DFT results

DFT (PBEsol) gives Mg2TiPN4 (Fmm2) a V/N of 11 Å³ per atom. DFT (r2SCAN) gives BaPb2Te3 (P-3m1) (-0.5% biaxial strain in the (0001) plane) an E_onset (α = 10 μm⁻¹) of 2.176 eV, a reflectance (589 nm) of 43.61 %, a 589 nm refractive index of 4.872, an extinction coefficient at 589 nm of 0.275, a 193 nm refractive index of 1.120 and an extinction coefficient at 193 nm of 1.141. GW (G0W0 from r2SCAN) gives Sc3Ga3WO12 (R3) a calculated minimum vertical band gap of 5.250 eV. DFT (PBEsol) predicts that CaMnO2 (P4/mmm) (remark: not the ground state) has a V/N of 12 Å³ per atom. N12 predicts that LiNbPtZn (F-43m) has a softest optical mode frequency at q = 0 (negative if unstable) of 180.7 cm-1 and an optical anisotropy Δn (ne − no) of 0.000. DFT (r2SCAN) predicts that SrCuNi₂F₈ (Cmmm, #65) has a largest single-site spin moment (m_max) of 1.772 Bohr magnetons. MACE-MPA-0 (machine-learned potential) predicts that CaNi4Ga3 (R-3m) has a Hill shear modulus of 32.56 GPa, a Hill-averaged Young's modulus of 87.18 GPa, a C11 of 163.3 GPa, a C12 of 96.69 GPa, a C13 of 50.15 GPa and a C33 of 118.3 GPa. DFT (PBEsol) predicts that Nb₄Fe₂NiPtSn₄ (I4̄, #82) has a Hill shear modulus of 74.15 GPa, a Hill-averaged Young's modulus of 194.2 GPa, a C11 of 284.2 GPa, a C12 of 113.1 GPa and a C13 of 111.0 GPa.